First-principles data

[PBE+D3] Ge3N4, (0001)-oriented slab, thickness ≈ 8 Å, Sb substituted for the outermost N: EA = 4.20 eV
[DFT-PBE] In2PSb in #160, (11-20) surface, 8.8-Å-thick slab: EA = 3.89 eV